Calculated properties

[r2SCAN on r2SCAN+rVV10 geometries] Si0.5Ge0.5(100)-(2×1), with one Cl on each dimer atom, I atom (bonded to Ge of the surface) of reacted SiH2I2 (split into ClH2ISi (with Cl from the slab, with no bond to the surface) and I (on Ge)), coverage 0.82 per nm² (remark: one random arrangement of the alloy; other products may be lower): Bader charge on I in the ground state = -0.25 e, final-state Bader charge of I, including the core-hole charge = 0.22 e, Bader electrons gained by the adsorbate upon core-hole creation (overestimates the charge transfer) = 0.49
[r²SCAN] titanium disilicide in Cmcm, no. 63, point defect I_i, minimum-energy configuration, I_Si plus kicked-out Si, I coordination 6 Ti + 9 Si, off-lattice host Si: partial charge on iodine from Bader analysis = -0.72 e, volume of the I atom's Bader basin = 23.7 Å^3
[r²SCAN] molybdenum in Im-3m, no. 229, I bound to a monovacancy, I at a site neighboring 14 Mo: partial charge on iodine from Bader analysis = -0.65 e, volume of the I atom's Bader basin = 20.2 Å^3